DFT results

Calculations on L12 Rh3V with WC yield an electronic density of states near the Fermi level (within about 0.4 eV) of 0.753 states/eV per atom.
Calculations on neutral La on the Pt site (LaPt) (site 1 of 3) in Pt4La2GeSi3 (P-4m2, tetragonal) (calculated in a cell of 30 atoms) with HISS yield an electronic density of states near the Fermi level (within about 0.4 eV) of 0.335 states/eV per atom.
With DFT-PBEsol, we obtain for Ni on the Pd site (NiPd) (site 1 of 2) in InPd2 (Pnma, orthorhombic) (1/16 substitution) an energy of substitution of 0.84 eV.
With DFT-HSE06, we obtain for the (100) surface plane of AlHg2AgSe4 (I-42m, tetragonal) (6.0 Å thick film) a computed Eg (direct) of 2.783 eV.
Calculations on Ti3WO8 (Immm, orthorhombic) with DFT-PBEsol yield an electronic density of states near the Fermi level (within about 0.4 eV) of 0.518 states/eV per atom, a DOS spin polarization near EF of 12.95 % and a largest on-site spin moment of 0.200 Bohr magnetons.
With GAM, we obtain for InGa3P3Sb (Pm) a formation energy from the elements of -0.15 eV atom⁻¹.
Calculations on the (100) surface of Cd3SnSe4 (I-42m) (12.5 Å film) with DFT-PBEsol yield an E_surf of 0.55 J m⁻².
Calculations on ZrHf6N7 (C2/m, monoclinic) with r2SCAN+SOC yield an electronic density of states near the Fermi level (within about 0.4 eV) of 0.301 states/eV per atom.